Computed values

According to RPBE//r2SCAN+rVV10, the reaction Y(MeCp)3 → C18H20Y* + H* (by C-H scission, on the surface's metal atoms; Y(MeCp)3 = tris(methylcyclopentadienyl)yttrium) on TiN (100), bare (1.16 nm² of surface per supercell) (remark: not checked against measurements) has a reaction energy (from the separated reactants to the adsorbed products) of 1.01 eV.
According to r2SCAN+rVV10, the reaction [C4H9S]* + HfCpCl3 → Cl* + [C4H9S]Hf(C5H5)Cl2 (HfCpCl3 = trichloro(cyclopentadienyl)hafnium) at a full inhibitor layer of butanethiol (bound by BuSH → C4H9S* + ½ H2; 6.1 per nm²) on bare W(110) surface (1.48 nm² of surface per supercell) (remark: not checked against measurements; an inhibitor lifts off the surface, over an unknown barrier; includes a rearrangement of the surface; the top may be a constrained point on the way into the layer) has a transition-state energy (relative to the separated reactants) of 2.65 eV.
At the transition-state theory on optB88-vdW//r2SCAN+rVV10 level, the reaction HfI4 → HfI4* (between the inhibitors) at a full inhibitor layer of (dimethylamino)trimethylsilane (bound by SiMe3(NMe2) + H* → SiC3H9* + C2H7N; 2.5 per nm²), less one molecule per cell, on a-HfO2 (6.7 OH/nm²) (1.19 nm² supercell, gas pressure 10 Pa) (remark: not checked against measurements; a higher saddle may lie on the way; a lower path may exist; from a constrained structure, not a true saddle; one patch of a glass that a learned potential made; the top may be a constrained point on the way into the layer; with estimated vibrations) shows a log10 of the net rate per site in s⁻¹, ignoring competing reactions (150 °C) of 3.4, a log10 of the net rate per site in s⁻¹, ignoring competing reactions (250 °C) of 3.1 and a log10 of the net rate per site in s⁻¹, ignoring competing reactions (350 °C) of 1.3.
According to r2SCAN+rVV10, the reaction C6H9* + H2 → hexyne + H* at a full inhibitor layer of 3-hexyne (bound by hexyne → C6H9* + ½ H2; 3.4 per nm²) on bare Co(0001) surface (1.47 nm² of surface per supercell) (remark: this method missed its lab check on layers' densities and losses; a higher saddle may lie on the way; a lower path may exist) has a transition-state energy (relative to the separated reactants) of -0.26 eV and a largest barrier from a minimum on the path itself of 0.27 eV.
At the transition-state theory on rev-vdW-DF2//r2SCAN+rVV10 level, bis(ethylcyclopentadienyl)ruthenium adsorbed on a full inhibitor layer of (dimethylamino)dimethyl(octyl)silane (bound by SiMe2(nOct)(NMe2) + H* → SiC10H23* + C2H7N; 2.8 per nm²) on a-SiO2 (4.1 OH/nm²) (1.45 nm² supercell, gas pressure 10 Pa) (remark: not checked against measurements; one patch of a glass that a learned potential made; the slab has a lower form; with estimated vibrations) shows a log10 of the equilibrium fractional coverage by the intact molecule, ignoring reactions (250 °C) of -5.1.
At the r2SCAN+rVV10 level, the reaction Ru(tmm)(CO)3 → Ru(tmm)(CO)2* + CO* (Ru(tmm)(CO)3 = tricarbonyl(trimethylenemethane)ruthenium) at a full inhibitor layer of pyridine (bound by pyridine → C5H4N* + ½ H2; 4.2 per nm²) on bare Pt(111) surface (1.67 nm² of surface per supercell) (remark: not checked against measurements) shows a reaction energy (from the separated reactants to the adsorbed products) of -0.57 eV.
According to transition-state theory on optB88-vdW//r2SCAN+rVV10, the reaction C2H5S* → C2H5* + S* at a full inhibitor layer of diethyl sulfide (bound by Et2S → C2H5S* + C2H5*; 2.5 per nm²) on bare Ru(0001) surface (1.57 nm² of surface per supercell) (remark: r2SCAN+rVV10 missed its lab check on layers' densities and losses; the products may lie far above their lowest places; with estimated vibrations) has a log10 of the reverse rate constant in s⁻¹ (250 °C) of 4.9.
At the transition-state theory on rev-vdW-DF2//r2SCAN+rVV10 level, diethylzinc adsorbed on a full inhibitor layer of aniline (bound by aniline + OH* → C6H6N* + H2O; 4.5 per nm²), less one molecule per cell, on amorphous Al2O3 with 7.2 OH per nm² (1.11 nm² cell, gas at 10 Pa) (remark: not checked against measurements; crowded by its periodic images; one patch of a glass that a learned potential made; the slab has a lower form; with estimated vibrations) shows a log10 of the equilibrium fractional coverage by the intact molecule, ignoring reactions (250 °C) of -9.1.
According to rev-vdW-DF2//r2SCAN+rVV10, the reaction MoO2(acac)2 → MoO(acac)2* + O* (MoO2(acac)2 = bis(acetylacetonato)dioxomolybdenum) on bare Cu(111) surface (1.48 nm² of surface per supercell) (remark: not checked against measurements) has a reaction energy (from the separated reactants to the adsorbed products) of -0.39 eV.
According to r2SCAN+rVV10, the reaction Ru(EtCp)(dmpd) → Ru(EtCp)* + dmpd* (Ru(EtCp)(dmpd) = (2,4-dimethylpentadienyl)(ethylcyclopentadienyl)ruthenium) on bare TaN(100) (cubic, distorted) (1.54 nm² of surface per supercell) (remark: a structure isn't fully relaxed; an unconfirmed saddle; the ideal slab's distortion is peculiar to this cell) has a lower bound on the transition state's imaginary frequency of 96 cm-1.
According to optB88-vdW//r2SCAN+rVV10, tetrakis(dimethylamido)hafnium adsorbed on a full inhibitor layer of (dimethylamino)trimethylsilane (bound by SiMe3(NMe2) → SiC3H9* + C2H6N*; 1.1 per nm²), less one molecule per cell, on Mo(110)-(2×1)-O (0.5 ML, threefold hollow sites) (1.82 nm² of surface per supercell) (remark: not checked against measurements) has a molecular adsorption energy (negative if bound) of -2.97 eV.
At the transition-state theory on rev-vdW-DF2//r2SCAN+rVV10 level, the reaction Ru(tmm)(CO)3 → C7H5O3Ru* + H* (by C-H scission, and then H2O leaves to the gas; Ru(tmm)(CO)3 = tricarbonyl(trimethylenemethane)ruthenium) at a full inhibitor layer of aniline (bound by aniline + OH* → C6H6N* + H2O; 3.6 per nm²) on wurtzite CoO(0001) with 5.7 bridging OH per nm² (a model of native cobalt oxide) (1.40 nm² supercell, gas pressure 10 Pa) (remark: not checked against measurements; an upper limit; from a constrained structure, not a true saddle; this method nearly closes the oxide's gap; with estimated vibrations) shows a Arrhenius activation energy of the reaction from the adsorbed state (250 °C) of 1.75 eV, a log10 of the rate constant of the reaction from the adsorbed state in s⁻¹ (250 °C) of -4.0 and a log10 of the reaction probability per collision (250 °C) of -17.2.